DFT results

Ag16Mg8Ga7AlF56 (C2/m) was studied in r²SCAN, where its net magnetization equals 0.00 μB/atom.

Within r2SCAN+rVV10, AuCd3 (P63cm) is found to have a net magnetization of 0.00 μB/atom.

La4Pt2I (R-3m) was studied in r2SCAN+rVV10, where its net magnetization equals 0.00 μB/atom.

Ca2Mo3O8 (Cm) was studied in r²SCAN, where its net magnetization equals 0.00 μB/atom.